Simulation summary

crystal & method & remark & result \\
\hline
lone Ru adatom on stepped Ni(111) at the B step (triangular microfacet) & RPBE & the adatom is metastable, as it's lower once it enters or rearranges the surface & distance to the nearest Ni atom (at the step's foot) 2.45 Å; Bader charge (at the step's foot) 0.00 e; magnitude of its Hirshfeld spin moment (at the step's foot) 2.13 μB \\
single Co adatom on the Mo(110) surface whose outermost layer is one-quarter Ni & r²SCAN+rVV10 & the added element's arrangement is assumed & distance to the nearest Ni atom (at its lowest site) 2.29 Å; height above the clean surface's outermost atom (at its lowest site) 1.47 Å; Bader charge (at its lowest site) -0.18 e; magnitude of its Hirshfeld spin moment (at its lowest site) 2.00 μB \\
a single Co adatom on one layer of pseudomorphic Ni on Co(0001) & RPBE & the added element's arrangement is assumed & distance to the nearest Ni atom (at the easiest hop's saddle) 2.27 Å; height above the clean surface's outermost atom (at the easiest hop's saddle) 1.80 Å; Bader charge (at the easiest hop's saddle) 0.17 e; magnitude of its Hirshfeld spin moment (at the easiest hop's saddle) 2.22 μB \\